With optB88-vdW//r²SCAN+rVV10, we obtain for the reaction MoCp2H2 → C10H11Mo* + H* (by C-H scission; MoCp2H2 = bis(cyclopentadienyl)dihydridomolybdenum) on Ru(0001) (clean surface) (1.01 nm² supercell) (remark: not checked against measurements) a reaction energy with the products still adsorbed, referenced to the separated reactants of -3.24 eV.